First-principles data

With DFT-r2SCAN, we obtain for In substituted at the Zr position in non-crystalline Ni50Zr50 (mean of the per-site values) (remark: this method missed its lab check; a learned potential made the glass; only 2 sites gave a value; sites were chosen for an easy hop of the host's atom) a vacancy-hop activation energy relative to Zr self-diffusion (migration barrier difference minus binding energy) of 0.08 eV.
Calculations on Be migration by the vacancy mechanism in WSi2 (I4/mmm) (on Si's site, paired with a vacancy of Si) with DFT-r2SCAN (remark: not checked against measurements; may not be converged with the cell's size) yield a solute–vacancy binding enthalpy at 0 K (positive when the pair is bound) of -0.46 eV.
With harmonic transition-state theory on r²SCAN+rVV10//rev-vdW-DF2, we obtain for the reaction Ni(CH2CHCH2)(Cp)* → Ni(CH2CHCH2)* + (Cp)* on Ni/Si-terminated NiSi(111) precovered with 2.6 N(CH3)2 per nm² (1.16 nm² cell) (remark: the same calculation in rev-vdW-DF2 missed its lab check on clean surfaces' barriers; the layer rearranges into a higher form than its reference, and a lower one may exist; the barrier may be too high, as the path starts above the reactants' lowest state; may be too fast, as any rise to the separated fragments isn't counted) a log10 of the forward rate constant in s⁻¹ at 200 °C of 3.5, a log10 of the forward rate constant in s⁻¹ at 300 °C of 5.1 and a log10 of the forward rate constant in s⁻¹ at 400 °C of 6.3.
Calculations on the band of the Si-O stretch of OH bonded to Hf and Si (mixed with the torsion of OH bonded to Si; 2 modes per cell) at the reacting site after the step O-HfCl3* + H2O → O-HfCl2(OH)* + HCl (earlier: HfCl4 binds at O-H and loses Cl as HCl) on hydroxylated (101) face of α-cristobalite SiO2 with 4.9 OH nm⁻² present as single silanols (lateral cell size 1.6 nm²) with rev-vdW-DF2 (remark: such values missed their lab check in r2SCAN+rVV10; the product may have lower forms) yield a harmonic vibrational frequency (intensity-weighted average) of 798 1/cm.
With HISS, we obtain for an O vacancy near the interface of amorphous ZrO2 on amorphous SiO2 (1.3 Å into the amorphous ZrO2 from interface 2, at a site bonded to 3 Zr) (remark: one site in one model; shallow levels aren't counted; the defect moves or rebonds away from this site; a nearby site is lower; a lower state of another sort isn't counted; a lower structure may be missing) a lowest-formation-energy charge state with the Fermi level at the valence band edge of amorphous ZrO2 of 2 e and a most stable charge state when EF lies at the CBM of a-ZrO2 of 0.00 e.
With DD-r²SCAN + one-dimensional multiphonon theory with HSE06 coupling, we obtain for a complex of the nitrogen self-interstitial and an arsenic substitutional on nitrogen in wurtzite GaN (net magnetization 0 μB (q = +3), 1 μB (q = +2)) (remark: it has rearranged away from the named sites; one charge is never the lowest (negative U); one vibration describes it poorly; from an extrapolated curve; near or past the s-wave limit, so it only shows fast capture; such values missed their lab check badly, and real capture can be far faster) an electron capture cross-section σn at 300 K via direct multiphonon emission, defect charge q = +3 before capture of 8.6e-13 cm².
With RPBE//rev-vdW-DF2, we obtain for CH3O adsorbed on the (111) surface of Rh precovered with 2.5 Me-amd per nm² (1.57 nm² cell, Me-amd: N,N'-dimethylacetamidinate) (remark: the same calculation in rev-vdW-DF2 missed its lab check on clean surfaces; the clean surface's cell may differ in width) a ΔE_ads relative to the clean surface (positive = weaker adsorption) of 0.33 eV.
Calculations on an O atom (bonded to 1 In, 1 Ga and 2 Zn; 3.51 Å from the defect) at interstitial H (charge -1; as a hydroxyl; nearest metals Zn at 2.4 Å, Zn at 2.6 Å, Ga at 2.7 Å, In at 2.7 Å and In at 3.0 Å) in amorphous In-Ga-Zn-O (In:Ga:Zn = 3:2:1) with HSE06 on r²SCAN geometries (remark: such values missed their lab check; a learned potential made the glass; metals trap two of the electrons, and in HSE06 such forms are almost never as stable as charge +1; includes a lasting rearrangement of the glass) yield a ¹⁷O quadrupole coupling constant (C_Q) of -3.84 MHz.
With r²SCAN+rVV10, we obtain for the reaction Si-Si + NH3 → Si-NH2 + H-Si of one molecule with one Si-Si bond in Si52N56H16 supercell representing Si-rich amorphous SiN:H with 13 at% H (at one 2.36 Å bond picked as typical, with the attacked Si bonded to 1 H, 2 N and 1 Si, and the leaving Si to 3 N and 1 Si at angles of 104°, 107° and 116° to the bond, in the product) (remark: the glass is a bond-switching model) a Si···Si separation between the attacked centre and the departing atom of 3.39 Å, a r(Si_attacked–N_molecule) of 1.68 Å, a d(N_molecule–H_transferred) of 2.44 Å and a leaving Si–transferred H separation of 1.45 Å.
With PBEsol (partly with r²SCAN force constants) + T-matrix and Boltzmann transport, we obtain for a cerium substitutional on indium in ZnInGaO4 (R3m) (ordered model, q = +1, n_def = 1×10²⁰ cm⁻³, without phonon-carrier scattering) (remark: the same calculation in r2SCAN missed its lab check on dopants that give free carriers; the defect's scattering is probably a little low; the real, disordered material conducts heat much less well) an average phonon-defect scattering rate at 0.5 THz of 0.013 ns⁻¹, an average phonon-defect scattering rate at 1 THz of 0.19 ns⁻¹, an average phonon-defect scattering rate at 1.5 THz of 1.1 ns⁻¹, an average phonon-defect scattering rate at 2 THz of 5.4 ns⁻¹, an average phonon-defect scattering rate at 3 THz of 27 ns⁻¹ and an average phonon-defect scattering rate at 4 THz of 44 ns⁻¹.
With HSE06 on r²SCAN geometries, we obtain for an In atom (bonded to 5 O; 2.71 Å from the defect) at interstitial H (charge +1; as a hydroxyl; nearest metals Zn at 2.4 Å, Zn at 2.4 Å, Zn at 2.5 Å, Zn at 2.7 Å and In at 2.7 Å) in amorphous In-Ga-Zn-O (In:Ga:Zn = 1:1:4) (remark: such values missed their lab check, which had only other elements; a learned potential made the glass) a ¹¹⁵In quadrupolar coupling constant C_Q of -266 MHz.
Calculations on platinum at a substitutional site in cubic diamond (C) (total spin moment of 2 μB in the 0 charge state and 3 μB in the -1 charge state, with a metastable structure in the 0 charge state) with DD-r²SCAN (remark: such values missed their lab check) yield an emission FWHM at 0 K for electron capture in charge state 0 of 0.19 eV and a full width at half maximum of the emission band at 0 K for hole capture at charge -1 of 0.21 eV.